First-principles data

Calculations on tetragonal B2PN in I-42d with PBEsol+D3(BJ) yield a mean atomic volume of 8.4 Å³ per atom.
With DFT (r2SCAN), we obtain for BeAg2SnSe4 in I-42m (+2% biaxial strain in the (001) plane) a mean atomic volume of 24.9 Å³ per atom.
Calculations on Sn5ZnSe5Te in Pmm2 with DFT (r2SCAN) yield a ρ_calc of 5.875 g/cm3, an average nearest-neighbour interatomic distance of 2.804 Å, a lattice parameter a of 4.205 Å, a cell parameter along the b axis of 5.964 Å, a lattice parameter c of 13.32 Å and a mean distance between the tin site and the 4 closest atoms of 2.937 Å.
With DFT (LDA), we obtain for triclinic C6H8B2Te4 in P-1 (under an applied pressure of 1 GPa) a hole eff. mass (directional harmonic avg.) of 1.132 m₀.
Calculations on cubic Mg2GeSe4 in Fd-3m ((001) in-plane biaxial strain of -0.75%) with hybrid DFT (HSE06) yield an E(ε) − E(0) of 0.567 meV/atom and a ⟨σ_∥⟩ (tension positive) of -0.560 GPa.
Calculations on LiIBr2 in P63/mmc with PET-MAD-S 1.6+D3(BJ) (machine-learned potential) yield an enthalpy of formation of -1.11 eV per atom.
With DFT (r2SCAN), we obtain for hexagonal Zr3Co2Ga3 in P-62m a ρ_calc of 7.501 g/cm3, an average nearest-neighbour interatomic distance of 2.645 Å, a lattice parameter a of 6.830 Å, a lattice parameter c of 3.292 Å and a mean distance between the gallium site and the 12 closest atoms of 2.932 Å.
Calculations on rhombohedral Al2SbAs in R-3m with PBE0 yield a calculated band gap E_g of 1.24 eV.